Computed values

Calculations on NaUCl4 (sodium uranium chloride) [C2/m] with r2SCAN+rVV10 yield a sizes of spin moments (with spin-orbit coupling, U) of 2.57 μB and a net spin moment (with spin-orbit coupling) of 2.90 μB per formula unit.